[LC-ωPBE-D3(BJ)/SMD//B3LYP-D4] the aqueous cleavage of the Ge-Ge bond of Ge(GeH3)(OH)2-GeH3 (a cluster model of germanium) by H3PO4, 3 further explicit waters, etchant at 1 mol/L, associative path (remark: this method missed its lab check; in ωB97M-V/SMD it lies below a neighboring minimum, so is no barrier from that side): Gibbs free energy of TS3 (2 H transfers) relative to the separated reactants at 25 °C = 123.7 kJ mol⁻¹
[ωB97M-V/SMD//B3LYP-D4] HF attack on a Ga(OH)2(H2O)-PH2 cluster representing GaP with Ga–P bond rupture in aqueous medium, 3 further explicit waters, etchant at 1 mol/L, a path on which the metal first binds the new group (remark: this method missed its lab check; in ωB97M-V/SMD it lies below a neighboring minimum, so is no barrier from that side; includes the metal's uptake of water; the metal may hold too few waters): ΔG(TS3, Ga–P cleavage) vs. separated reactants at 25 °C = -18.6 kJ mol⁻¹
[LC-ωPBE-D3(BJ)/SMD//B3LYP-D4] attack by OH⁻(aq) on the SiON model cluster Si(OSiH3)3-NHSiH3 with rupture of the Si–N bond, 3 further explicit waters, etchant at 1 mol/L, associative path (remark: this method missed its lab check; in ωB97M-V/SMD it lies below a neighboring minimum, so is no barrier from that side): Gibbs energy of the third activated complex (breaking of the Si-N bond and transfer of H) minus that of the separated reactants at 25 °C = 25.1 kJ mol⁻¹
[LC-ωPBE-D3(BJ)/SMD//B3LYP-D4] the aqueous cleavage of the Si-N bond of Si(OH)3-NHCH3 (a cluster model of SiCN) by OH⁻, 3 further explicit waters, etchant at 1 mol/L, associative path (remark: this method missed its lab check; in ωB97M-V/SMD it lies below a neighboring minimum, so is no barrier from that side): Gibbs energy ΔG of transition state 3 (hydrogen transfer step) with respect to infinitely separated reactants at 25 °C = 2.9 kJ mol⁻¹
[r2SCAN-D4/SMD//B3LYP-D4] aqueous cleavage of the Sn-O bond of Sn(OH)3-OZn(OH)(H2O)2 (a cluster model of an oxide of In, Ga, Zn or Sn, such as IGZO or ITO) by HF with H3O⁺, 3 further explicit waters, etchant at 1 mol/L, its parts already together, a path on which the metal first binds the new group (remark: this method missed its lab check; in ωB97M-V/SMD it lies below a neighboring minimum, so is no barrier from that side; includes the metal's uptake of water; the metal may hold too few waters; forms with a further bridge, which can be much lower, were left out): ΔG(TS3, Sn–O cleavage) vs. separated reactants at 25 °C = -147.3 kJ mol⁻¹
[PBE0-D3(BJ)/SMD//B3LYP-D4] the aqueous cleavage of the Si-O bond of Si(OH)3-OSi(OH)3 (a cluster model of SiO2) by acid hydrolysis with H3O⁺, 4 further explicit waters, etchant at 1 mol/L, associative path (remark: this method missed its lab check; in ωB97M-V/SMD it lies below a neighboring minimum, so is no barrier from that side; a structure keeps a stray imaginary mode; probably too high, as the hydronium must stay beside the bond): Gibbs energy ΔG of transition state 3 (hydrogen transfer step) with respect to infinitely separated reactants at 25 °C = 72.8 kJ mol⁻¹
[PBE0-D3(BJ)/SMD//B3LYP-D4] reaction in water of the HF2⁻ anion with the silicon nitride model compound Si(OH)F2-NHSiH3 to break the Si–N bond, 3 further explicit waters, etchant at 1 mol/L, associative path (remark: this method missed its lab check; no saddle was found, so a constrained structure stands in for it; in ωB97M-V/SMD it lies below a neighboring minimum, so is no barrier from that side): ΔG(TS3, Si–N cleavage) vs. separated reactants at 25 °C = -5.1 kJ mol⁻¹
[ωB97M-V/SMD//B3LYP-D4] the aqueous cleavage of the Ge-Si bond of Ge(OSiH3)2(SiH3)-SiH3 (a cluster model of SiGe under its native oxide) by F⁻, 3 further explicit waters, etchant at 1 mol/L, associative path (remark: this method missed its lab check; in ωB97M-V/SMD it lies below a neighboring minimum, so is no barrier from that side): Gibbs energy ΔG of transition state 3 (hydrogen transfer step) with respect to infinitely separated reactants at 25 °C = 122.3 kJ mol⁻¹
[LC-ωPBE-D3(BJ)/SMD//B3LYP-D4] aqueous-phase rupture of the Si–O linkage in SiF3-OSi(OH)3, a cluster mimicking SiO2, by HF2⁻ in the presence of NH4⁺, 3 further explicit waters, etchant at 1 mol/L, its parts already together, associative path (remark: this method missed its lab check; in ωB97M-V/SMD it lies below a neighboring minimum, so is no barrier from that side): Gibbs energy ΔG of transition state 3 (hydrogen transfer step) with respect to infinitely separated reactants at 25 °C = -27.3 kJ mol⁻¹
[LC-ωPBE-D3(BJ)/SMD//B3LYP-D4] aqueous hydrolysis of the Si-N bond of Si(NHSiH3)3-NH2 (Si3N4 cluster model) assisted by ethylenediamine (EDA), 3 further explicit waters, etchant at 1 mol/L, associative path (remark: this method missed its lab check; in ωB97M-V/SMD it lies below a neighboring minimum, so is no barrier from that side): ΔG(TS3, Si–N cleavage) vs. separated reactants at 25 °C = 16.6 kJ mol⁻¹
[ωB97M-V/C-PCM//B3LYP-D4] the aqueous cleavage of the Si-O bond of Si(OH)F2-OSi(OH)3 (a cluster model of SiO2) by HF2⁻, 3 further explicit waters, etchant at 1 mol/L, associative path (remark: this method missed its lab check; in ωB97M-V/SMD it lies below a neighboring minimum, so is no barrier from that side): Gibbs energy ΔG of transition state 3 (hydrogen transfer step) with respect to infinitely separated reactants at 25 °C = -0.3 kJ mol⁻¹, free energy of the Si–O bond-breaking transition state TS4 relative to the isolated reactants at 25 °C = -8.2 kJ mol⁻¹
[PBE0-D3(BJ)/SMD//B3LYP-D4] the aqueous cleavage of the Si-O bond of SiF3-OSi(OH)3 (a cluster model of SiO2) by HF with H3PO4, 3 further explicit waters, etchant at 1 mol/L, its parts already together, associative path (remark: this method missed its lab check; in ωB97M-V/SMD it lies below a neighboring minimum, so is no barrier from that side): Gibbs energy ΔG of transition state 3 (hydrogen transfer step) with respect to infinitely separated reactants at 25 °C = 15.5 kJ mol⁻¹, G(TS4) − G(separated reactants) for H transfer at 25 °C = 32.0 kJ mol⁻¹
[r2SCAN-D4/SMD//B3LYP-D4] H3PO4 attack on a Ga(OH)2(H2O)-PH2 cluster representing GaP with Ga–P bond rupture in aqueous medium, 3 further explicit waters, etchant at 1 mol/L, a path on which the metal first binds the new group (remark: this method missed its lab check; in ωB97M-V/SMD it lies below a neighboring minimum, so is no barrier from that side; includes the metal's uptake of water; the metal may hold too few waters): ΔG(TS3, Ga–P cleavage) vs. separated reactants at 25 °C = -31.9 kJ mol⁻¹
[ωB97M-V/SMD//B3LYP-D4] aqueous-phase B–O cleavage of the borosilicate glass model B(OH)F–OSi(OH)3 by the HF/H3O⁺ combination, 3 further explicit waters, etchant at 1 mol/L, its parts already together, associative path (remark: this method missed its lab check; no saddle was found, so a constrained structure stands in for it): ΔG(TS3, B–O cleavage) vs. separated reactants at 25 °C = 30.6 kJ mol⁻¹
[ωB97M-V/SMD//B3LYP-D4] oxidative attack of H2O2 on the In–P bond of the InCl2(H2O)–PH2 cluster model of InP in water, 3 further explicit waters, etchant at 1 mol/L, multistep oxidation (remark: this method missed its lab check; probably too high, as this functional overestimates saddles with a long O-O bond; includes the metal's uptake of water; the metal may hold too few waters): Gibbs energy of the third transition state relative to the separated reactants (P-O forms, In-P breaks and O-O breaks, 25 °C) = 110.9 kJ/mol
[PBE0-D3(BJ)/SMD//B3LYP-D4] aqueous cleavage of the Si-N bond of Si(NHSiH3)2F-NHSiH3 (a cluster model of silicon nitride) by NH2OH (by its O), 3 further explicit waters, etchant at 1 mol/L, associative path (remark: this method missed its lab check): ΔG(TS3, Si–N cleavage) vs. separated reactants at 25 °C = 45.1 kJ mol⁻¹, ΔG(separated reactants → product complex) at 25 °C = 1.2 kJ mol⁻¹
[PBE0-D3(BJ)/SMD//B3LYP-D4] aqueous cleavage of the Ga-N bond of Ga(OH)2(H2O)-NHGa(OH)2(H2O) (a cluster model of GaN) by oxalic acid, 3 further explicit waters, etchant at 1 mol/L, a path on which the metal first binds the new group (remark: this method missed its lab check; no saddle was found, so a constrained structure stands in for it; includes the metal's uptake of water; the metal may hold too few waters; forms with a further bridge, which can be much lower, were left out): ΔG(TS3, Ga–N cleavage) vs. separated reactants at 25 °C = 1.4 kJ mol⁻¹
[LC-ωPBE-D3(BJ)/SMD//B3LYP-D4] the aqueous cleavage of the Si-Si bond of SiH2(OH)-SiH2OH (a cluster model of silicon) by HF2⁻, 3 further explicit waters, etchant at 1 mol/L, associative path (remark: this method missed its lab check; in ωB97M-V/SMD it lies below a neighboring minimum, so is no barrier from that side): Gibbs free energy of TS3 (2 H transfers) relative to the separated reactants at 25 °C = 72.1 kJ mol⁻¹
[r2SCAN-D4/SMD//B3LYP-D4] aqueous cleavage of the Sn-O bond of Sn(CH3)(OH)2-OSn(OH)2CH3 (a cluster model of a tin-oxo resist) by HO2⁻ (keeping its O-O bond), 3 further explicit waters, etchant at 1 mol/L, a path on which the metal first binds the new group (remark: this method missed its lab check; no saddle was found, so a constrained structure stands in for it; includes the metal's uptake of water; the metal may hold too few waters; forms with a further bridge, which can be much lower, were left out): ΔG(TS3, Sn–O cleavage) vs. separated reactants at 25 °C = -20.4 kJ mol⁻¹
[ωB97M-V/C-PCM//B3LYP-D4] aqueous cleavage of the Zn-O bond of Zn(OH)(H2O)2-OSn(OH)3 (a cluster model of an oxide of In, Ga, Zn or Sn, such as IGZO or ITO) by HF with H3O⁺, 3 further explicit waters, etchant at 1 mol/L, its parts already together, a path on which the metal first binds the new group (remark: this method missed its lab check; no saddle was found, so a constrained structure stands in for it; includes the metal's uptake of water; the metal may hold too few waters; forms with a further bridge, which can be much lower, were left out): ΔG(TS3, Zn–O cleavage) vs. separated reactants at 25 °C = -127.3 kJ mol⁻¹
[PBE0-D3(BJ)/SMD//B3LYP-D4] aqueous cleavage of the Si-N bond of Si(OH)2-NH in the ring Si(OH)2NH(SiH2NH)3 (a cluster model of silicon nitride) by F⁻, 3 further explicit waters, etchant at 1 mol/L, associative path (remark: this method missed its lab check): Gibbs energy of the third activated complex (breaking of the Si-N bond and transfer of H) minus that of the separated reactants at 25 °C = 70.9 kJ mol⁻¹, ΔG(separated reactants → product complex) at 25 °C = 2.2 kJ mol⁻¹
[ωB97M-V/C-PCM//B3LYP-D4] H2PO4⁻ attack on a Si(OH)3-OSiH3 cluster representing SiO2 with Si–O bond rupture in aqueous medium, 3 further explicit waters, etchant at 1 mol/L, associative path (remark: this method missed its lab check; in ωB97M-V/SMD it lies below a neighboring minimum, so is no barrier from that side): ΔG(TS3, Si–O cleavage) vs. separated reactants at 25 °C = 55.1 kJ mol⁻¹
[PBE0-D3(BJ)/SMD//B3LYP-D4] aqueous cleavage of the Si-O bond of Si(OH)2F-OSiH3 (a cluster model of SiO2) by water (helped by acetic acid), 3 further explicit waters, etchant at 1 mol/L, associative path (remark: this method missed its lab check; in ωB97M-V/SMD it lies below a neighboring minimum, so is no barrier from that side): Gibbs energy ΔG of transition state 3 (hydrogen transfer step) with respect to infinitely separated reactants at 25 °C = 48.2 kJ mol⁻¹
[LC-ωPBE-D3(BJ)/SMD//B3LYP-D4] wet-etch step in which HF and H3O⁺ in water jointly break the Si-O bond of the SiO2 cluster model SiF3-OSi(OH)2F, 3 further explicit waters, etchant at 1 mol/L, its parts already together, associative path (remark: this method missed its lab check; in ωB97M-V/SMD it lies below a neighboring minimum, so is no barrier from that side): Gibbs energy ΔG of transition state 3 (hydrogen transfer step) with respect to infinitely separated reactants at 25 °C = 21.1 kJ mol⁻¹, free energy of the Si–O bond-breaking transition state TS4 relative to the isolated reactants at 25 °C = 38.3 kJ mol⁻¹
[LC-ωPBE-D3(BJ)/SMD//B3LYP-D4] Ge–O bond breaking by H3PO4(aq) in the oxide of SiGe modeled as a GeF3-OSiH3 cluster, 3 further explicit waters, etchant at 1 mol/L, associative path (remark: this method missed its lab check; in ωB97M-V/SMD it lies below a neighboring minimum, so is no barrier from that side): Gibbs energy ΔG of transition state 3 (hydrogen transfer step) with respect to infinitely separated reactants at 25 °C = -42.9 kJ mol⁻¹
[ωB97M-V/SMD//B3LYP-D4] the aqueous cleavage of the Si-N bond of SiF2-NH in the ring SiF2NH(SiH2NH)2 (a cluster model of silicon nitride) by OH⁻, 3 further explicit waters, etchant at 1 mol/L, associative path (remark: this method missed its lab check; in ωB97M-V/SMD it lies below a neighboring minimum, so is no barrier from that side): Gibbs energy of the third activated complex (breaking of the Si-N bond and transfer of H) minus that of the separated reactants at 25 °C = 4.3 kJ mol⁻¹
[ωB97M-V/SMD//B3LYP-D4] Si–Si scission by 2 HF(aq) in Si(SiH3)2(OH)-SiH3 (Si cluster model), 3 further explicit waters, etchant at 1 mol/L, its parts already together, associative path (remark: this method missed its lab check; in ωB97M-V/SMD it lies below a neighboring minimum, so is no barrier from that side): Gibbs free energy of TS3 (2 H transfers) relative to the separated reactants at 25 °C = 87.3 kJ mol⁻¹
[DLPNO-CCSD(T)/CBS//B3LYP-D4 plus ωB97M-V/SMD solvation] wet-etch step in which aqueous F⁻ breaks the Si-Ge bond of the SiGe cluster model SiH3-GeH3, 3 further explicit waters, etchant at 1 mol/L, associative path (remark: this method missed its lab check; no saddle was found, so a constrained structure stands in for it): TS3 free energy referenced to the free reactants (Si-O bond making, 25 °C) = 63.8 kJ mol⁻¹
[LC-ωPBE-D3(BJ)/SMD//B3LYP-D4] the aqueous cleavage of the Si-O bond of Si(OSiH3)(OH)2-OSiH3 (a cluster model of SiO2) by water (helped by HF), 3 further explicit waters, etchant at 1 mol/L, associative path (remark: this method missed its lab check; in ωB97M-V/SMD it lies below a neighboring minimum, so is no barrier from that side): ΔG(TS3, Si–O cleavage) vs. separated reactants at 25 °C = 89.0 kJ mol⁻¹
[ωB97M-V/SMD//B3LYP-D4] aqueous cleavage of the Ge-O bond of GeF3-OSiH3 (a cluster model of SiGe's oxide) by H2O2 (keeping its O-O bond), 3 further explicit waters, etchant at 1 mol/L, associative path (remark: this method missed its lab check; in ωB97M-V/SMD it lies below a neighboring minimum, so is no barrier from that side): Gibbs energy ΔG of transition state 3 (hydrogen transfer step) with respect to infinitely separated reactants at 25 °C = -18.8 kJ mol⁻¹
[r2SCAN-D4/SMD//B3LYP-D4] aqueous cleavage of the Si-As bond of Si(OH)3-AsH2 (a cluster model of arsenic-doped silicon) by HF, 3 further explicit waters, etchant at 1 mol/L, associative path (remark: this method missed its lab check; in ωB97M-V/SMD it lies below a neighboring minimum, so is no barrier from that side): Gibbs free energy of TS3 (2 H transfers) relative to the separated reactants at 25 °C = 16.8 kJ mol⁻¹
[PBE0-D3(BJ)/SMD//B3LYP-D4] hydrolytic cleavage of the silicon–carbon bond of the low-k organosilicate model compound Si(CH3)2(OH)-CH3 by H3O⁺ in aqueous acid, 3 further explicit waters, etchant at 1 mol/L, dissociative path (remark: this method missed its lab check; no saddle was found, so a constrained structure stands in for it; probably too high, as the hydronium must stay beside the bond): relative Gibbs energy of TS3 at 25 °C (Si-O bond formation and H transfer, separated reactants = 0) = 123.9 kJ mol⁻¹